| crystal | symmetry | system | functional | remark | result | lab value |
|---|---|---|---|---|---|---|
| BaSr$_{2}$Mg | P4mm | - | PBEsol | - | incompressibility 14 GPa | - |
| NbCu$_{2}$ | Fd$\bar{3}$m | - | PBEsol | - | mean atomic volume 13.3 A^3/atom | - |
| Cr$_{4}$In | I4/m | - | LDA | not the ground state; doubtful | DOS near E$_{F}$ (about ±0.4 eV) 0.800 states/eV per atom | - |
| MoSi2-type Au$_{2}$Al | - | - | optPBE-vdW | - | DOS near E$_{F}$ (about ±0.4 eV) 0.242 states/eV per atom; polycrystalline shear modulus in the Voigt-Reuss-Hill approximation 21.32 GPa; VRH Young's modulus 60.44 GPa; elastic constant C$_{11}$ 134.8 GPa; elastic constant C$_{12}$ 107.7 GPa; elastic constant C$_{13}$ 113.9 GPa | - |
| NbNi | Pmma | - | TM | - | E$_{f}$ -0.14 eV atom⁻¹ | NbNi (phase not stated): formation enthalpy -45.2 kJ/mol |
| Pt3Cu2 | R-3m | - | EAM (force field) | - | polycrystalline shear modulus in the Voigt-Reuss-Hill approximation 54.27 GPa; VRH Young's modulus 148.2 GPa; elastic constant C$_{11}$ 283.6 GPa; elastic constant C$_{12}$ 155.4 GPa; elastic constant C$_{13}$ 128.7 GPa; elastic constant C$_{33}$ 260.0 GPa | - |
| TmPtSb | F-43m | - | r²SCAN | - | calculated E$_{g}$ 0.00 eV | - |
| Fr2ZnCdAs2 | P-6m2 | 1 + 1 superlattice | r²SCAN | - | E$_{f}$ -0.47 eV atom⁻¹ | - |